Computed values

Calculations on LiZnCl3 (lithium zinc chloride) (Cmc21, no. 36) with r2SCAN+rVV10 yield a volume of 21.3 Å³/atom.
Calculations on the (001) face of Mg2ZrO4 (magnesium zirconium oxide) (Imma, no. 74) with r²SCAN yield a surface energy of 1.34 J/m2.
With DD-RSH-CAM, we obtain for Sc2Ti2O7 (scandium titanium oxide) (Fd-3m, no. 227) a calculated band gap of 4.80 eV.
Calculations on the (110) face of Hg3BeSe4 (mercury beryllium selenide) (P-43m, no. 215) with r2SCAN+rVV10 yield a surface energy of 0.36 J/m2.
Calculations on Ba3Er2O5I2 (I4/mmm) with r²SCAN (remark: 4f moments left out) yield a magnetic moment of 0.00 μB/atom.
Calculations on V3Cr3Ge2 (vanadium chromium germanide) (R32, no. 155) with a calculation of the electrons' pair interaction (RPA screening on LDA's bands) yield a screened Coulomb repulsion μ of 0.22.
Calculations on Y35ScMo6O72 (yttrium scandium molybdenum oxide) (P1, no. 1) with r²SCAN yield a magnetic moment of 0.00 μB/atom.
With r²SCAN, we obtain for the (103) face of intermetallic Nb3Mo (P4/mmm, no. 123) a surface energy of 2.56 J/m2.